Calculated properties

HSE06 gives RbLaF4 (space group Pnma) an a-axis lattice thermal conductivity at room temperature (BTE, HSE06) of 1.66 W/mK, a HSE06 phonon thermal conductivity in the b direction at room temperature from Boltzmann transport theory of 2.27 W/mK, a lattice thermal conductivity along the c axis at room temperature (BTE, HSE06) of 1.14 W/mK, a phonon mean-free-path at a normalised accumulated thermal conductivity of 0.5 at room temperature (Peierls–Boltzmann equation, HSE06) of 10.7 nm, a Tr(κL)/3 of the isotope-pure crystal at room temperature from the phonon Boltzmann equation with HSE06 of 1.69 W/mK and a relative contribution of four-phonon processes to the scattering of heat-carrying modes at room temperature, from the Boltzmann transport equation with HSE06 of 8.0 %.
HSE06 predicts that wolframite-type NiWO4 (remark: without scattering by spins) has an a-axis lattice thermal conductivity at room temperature (BTE, HSE06) of 7.14 W/mK, a HSE06 phonon thermal conductivity in the b direction at room temperature from Boltzmann transport theory of 5.68 W/mK, a lattice thermal conductivity along the c axis at room temperature (BTE, HSE06) of 10.50 W/mK, a Tr(κL)/3 of the isotope-pure crystal at room temperature from the phonon Boltzmann equation with HSE06 of 7.83 W/mK and a lattice thermal conductivity along the most conductive direction at room temperature from the Boltzmann transport equation with HSE06 of 10.50 W/mK.
HSE06 gives GaAl3As4 (space group P-43m) an a-axis lattice thermal conductivity at room temperature (BTE, HSE06) of 48.89 W/mK, a HSE06 phonon thermal conductivity in the b direction at room temperature from Boltzmann transport theory of 48.89 W/mK, a lattice thermal conductivity along the c axis at room temperature (BTE, HSE06) of 48.89 W/mK, a phonon mean-free-path at a normalised accumulated thermal conductivity of 0.5 at room temperature (Peierls–Boltzmann equation, HSE06) of 349.7 nm, a Tr(κL)/3 of the isotope-pure crystal at room temperature from the phonon Boltzmann equation with HSE06 of 49.62 W/mK and a relative contribution of four-phonon processes to the scattering of heat-carrying modes at room temperature, from the Boltzmann transport equation with HSE06 of 11.1 %.
HSE06 gives VSO4 (space group Cmcm) (remark: without scattering by spins) an a-axis lattice thermal conductivity at room temperature (BTE, HSE06) of 15.46 W/mK, a HSE06 phonon thermal conductivity in the b direction at room temperature from Boltzmann transport theory of 10.99 W/mK, a lattice thermal conductivity along the c axis at room temperature (BTE, HSE06) of 11.16 W/mK, a Tr(κL)/3 of the isotope-pure crystal at room temperature from the phonon Boltzmann equation with HSE06 of 12.59 W/mK and a lattice thermal conductivity along the most conductive direction at room temperature from the Boltzmann transport equation with HSE06 of 15.46 W/mK.